Simulation summary

| Formula | Symmetry | System | experiment | Functional | Calculated band gap [eV] |
|---|---|---|---|---|---|
| orthorhombic Sb2Se3 | Pnma | sheet, 1 layer | bulk Sb2Se3 (orthorhombic, Pnma): band gap = 1.2 eV (0 K, approximate) | optB88-vdW | 0.92 |